Q: What does SCAN+rVV10 give for RbCoF6 in R-3m (on the lattice of RbIrF6)?
A: The magnetic moment is 0.2 μB per atom.

Q: What does DFT (r2SCAN) give for TaIrRhZn in No. 119 (+1.5% [001] uniaxial strain)?
A: The density of states within about 0.2 eV of the Fermi level is 0.291 states/eV per atom, the mean Fermi velocity is 7.354 10⁵ m/s, the energy relative to the unstrained cell is 2.010 meV/atom and the uniaxial stress, positive in tension is 2.592 GPa.